## β-Si3N4(0001) (6.0 OH/nm², 6.0 NH/nm²), C atom (in C11H24HfN3; bonded to 3 H and N; one of 6 alike) of reacted HfCp(NMe2)3 (turned into C11H24HfN3 (with H from the slab, on O)), coverage 0.67 per nm²
r²SCAN on r²SCAN+rVV10 geometries results
remark: the surface is metastable, as it has a lower form; other products may be lower
Q_Bader of C (ground state): 0.37 e
Bader charge of C with the core hole (hole charge included): -0.74 e
change in adsorbate Bader electron population from the ground state to the core-hole state (overestimates electron transfer): 0.07
spread of the C 1s initial-state shifts across like atoms (highest minus lowest): 1.00 eV

## amorphous indium gallium zinc oxide with an atomic ratio of In:Ga:Zn = 3:1:2, O atom (neighbours Ga at 1.87 Å (which has 4 O), Zn at 1.97 Å (4 O), In at 2.13 Å (5 O)), defect-free, quenched sample 5, 1 eV broadening, energy scale calibrated to ZnO's measured peak
LAK with a full core hole on r²SCAN geometries results
remark: such values missed their lab check; a learned potential made the glass
onset energy of the oxygen K-edge NEXAFS spectrum at the 0.25 Mb level: 531.98 eV
normalized first moment of the O K-edge XAS spectrum over 528–548 eV: 538.50 eV
O K-edge XANES peak energy (peak 1 of 4): 534.3 eV
O K-edge absorption peak energy (2nd of 4 peaks): 536.0 eV
O K-edge absorption peak energy (3rd of 4 peaks): 539.0 eV
O K-edge NEXAFS peak position (4th of 4): 546.1 eV